DFT results

SevenNet-l3i5 (machine-learned potential) gives Hg1 I6 Pd1 Tl2 (C2/m) a lowest optical phonon at the zone centre (negative if imaginary) of 13.76 cm⁻¹. GGA-PBEsol gives Mg1 S2 Zn1 (Pmc2₁) a lowest optical phonon at the zone centre (negative if imaginary) of 63.40 cm⁻¹, a mean electronic relative permittivity of 5.004 and a long-wavelength refractive index (mean over directions) of 2.237.